Calculated properties

Calculations on Li2MgNi (F-43m) with r²SCAN yield a density ρ of 2.71 g/cm³, a formation energy ΔE$_{cp}$ relative to the most competing phases of 132 meV per atom, a cohesive energy per atom of 2.32 eV/atom and a density of states at the Fermi level of 0.37 per eV per atom.
Calculations on NaCu$_2$GeSe$_4$ (I$\bar{4}$2m) with r²SCAN+rVV10 yield a density ρ of 4.92 g/cm³, a formation energy ΔE$_{cp}$ relative to the most competing phases of 61 meV per atom, a cohesive energy per atom of 3.48 eV/atom and a density of states at the Fermi level of 0.49 per eV per atom.
With r²SCAN, we obtain for PdW$_4$S$_8$ (P6$_3$mc) a density ρ of 7.48 g/cm³, a formation energy ΔE$_{cp}$ relative to the most competing phases of 84 meV per atom and a cohesive energy per atom of 5.34 eV/atom.
Calculations on Pt$_3$Te$_2$ (R32) with r²SCAN yield a density ρ of 13.12 g/cm³, a formation energy ΔE$_{cp}$ relative to the most competing phases of 42 meV per atom, a cohesive energy per atom of 4.58 eV/atom and a density of states at the Fermi level of 0.31 per eV per atom.
Calculations on Ba$_2$LuGaSe$_5$ (Cmc2$_1$) with r²SCAN yield a density ρ of 5.76 g/cm³, a formation energy ΔE$_{cp}$ relative to the most competing phases of 6 meV per atom and a cohesive energy per atom of 4.55 eV/atom.
Calculations on Na$_2$Mg$_5$Al$_{18}$O$_{32}$F$_2$ (R$\bar{3}$m) with r²SCAN yield a density ρ of 3.22 g/cm³, a formation energy ΔE$_{cp}$ relative to the most competing phases of 29 meV per atom and a cohesive energy per atom of 6.07 eV/atom.
Calculations on V$_3$B$_7$ (R$\bar{3}$m) (non-spin-polarized) with r²SCAN yield a density ρ of 4.89 g/cm³, a cohesive energy per atom of 6.39 eV/atom and a density of states at the Fermi level of 0.303 per eV per atom.
Calculations on Ti$_6$C$_5$N$_2$ (P$\bar{3}$m1) with r²SCAN+rVV10 yield a density ρ of 4.80 g/cm³, a cohesive energy per atom of 6.97 eV/atom and a density of states at the Fermi level of 0.157 per eV per atom.
With r²SCAN, we obtain for Nd2ThPt2 (R-3) a density ρ of 11.39 g/cm³, a formation energy ΔE$_{cp}$ relative to the most competing phases of 40 meV per atom and a density of states at the Fermi level of 0.90 per eV per atom.
Calculations on NaSr$_4$B$_3$N$_6$ (Im$\bar{3}$m) with GGA-PBEsol yield a density ρ of 3.88 g/cm³ and a formation energy ΔE$_{cp}$ relative to the most competing phases of -49 meV per atom. When it is measured, the density is 3.754 g/cm³ (cubic, calculated from X-ray cell).
With r²SCAN, we obtain for Cu$_2$AuAl$_3$O$_6$ (P$\bar{3}$m1) a density ρ of 6.72 g/cm³ and a cohesive energy per atom of 5.47 eV/atom.
Calculations on CdInBr$_3$ (Pnma) with r²SCAN yield a density ρ of 4.99 g/cm³ and a cohesive energy per atom of 2.44 eV/atom.
With r²SCAN+rVV10, we obtain for Mg$_6$AsPN$_2$ (Imm2) a density ρ of 3.19 g/cm³, a formation energy ΔE$_{cp}$ relative to the most competing phases of 3 meV per atom and a cohesive energy per atom of 3.63 eV/atom.
With r²SCAN, we obtain for Ba$_2$CaMoO$_6$ (I4/m) a density ρ of 5.70 g/cm³, a formation energy ΔE$_{cp}$ relative to the most competing phases of -48 meV per atom and a cohesive energy per atom of 5.83 eV/atom.
Calculations on monoclinic manganese metavanadate with r²SCAN+U yield a density ρ of 4.14 g/cm³ and a formation energy ΔE$_{cp}$ relative to the most competing phases of -16 meV per atom.
Calculations on ZrTa2C2 (Immm) with r²SCAN yield a density ρ of 11.36 g/cm³, a formation energy ΔE$_{cp}$ relative to the most competing phases of 50 meV per atom, a cohesive energy per atom of 8.14 eV/atom and a density of states at the Fermi level of 0.29 per eV per atom.
Calculations on Ba7Cd2Te8 (R-3m) with r²SCAN+rVV10 yield a density ρ of 5.23 g/cm³, a formation energy ΔE$_{cp}$ relative to the most competing phases of 66 meV per atom and a cohesive energy per atom of 3.99 eV/atom.
With r²SCAN+D4, we obtain for β-cadmium hydroxide a density ρ of 4.97 g/cm³ and a formation energy ΔE$_{cp}$ relative to the most competing phases of -24 meV per atom. Experiment gives it a density of 4.79 g/cm³ (given as specific gravity).
With r²SCAN+rVV10, we obtain for Cs$_2$ZnInBi$_2$ (P$\bar{4}$m2) a density ρ of 6.25 g/cm³, a formation energy ΔE$_{cp}$ relative to the most competing phases of 38 meV per atom, a cohesive energy per atom of 2.22 eV/atom and a density of states at the Fermi level of 0.11 per eV per atom.
With r²SCAN, we obtain for TlNbO$_4$ (P2$_1$2$_1$2) a density ρ of 7.72 g/cm³, a formation energy ΔE$_{cp}$ relative to the most competing phases of 78 meV per atom and a cohesive energy per atom of 5.27 eV/atom.
With r²SCAN+rVV10, we obtain for Pd$_2$Se$_3$ (Pmmn) a density ρ of 6.30 g/cm³, a formation energy ΔE$_{cp}$ relative to the most competing phases of 35 meV per atom and a cohesive energy per atom of 3.69 eV/atom.
With r²SCAN+U+rVV10, we obtain for Ba$_8$Ti$_6$O$_{19}$(O$_2$) (P4/nmm) a density ρ of 6.01 g/cm³ and a formation energy ΔE$_{cp}$ relative to the most competing phases of 9 meV per atom.
Calculations on Sr$_4$AgO$_4$(O$_2$) (C2/c) with r²SCAN yield a density ρ of 5.41 g/cm³, a formation energy ΔE$_{cp}$ relative to the most competing phases of 95 meV per atom and a cohesive energy per atom of 4.64 eV/atom.
Calculations on Ag2Hg2SiSeS4 (P21) with r²SCAN yield a density ρ of 5.98 g/cm³, a formation energy ΔE$_{cp}$ relative to the most competing phases of 16 meV per atom and a cohesive energy per atom of 2.93 eV/atom.